Calculated properties

Pd_2 on Si(111):CH3, one CH3 per outermost Si atom, energetically best arrangement flat on the substrate
functional: r2SCAN+rVV10
remark: an atom lies within the surface; the lowest form lies wholly beneath the top layer; a lower structure may have been missed; the flat form isn't level
shortest distance to a surface Si atom: 2.38 Å
adhesion energy against the free cluster frozen in this shape (positive if bound): 6.02 eV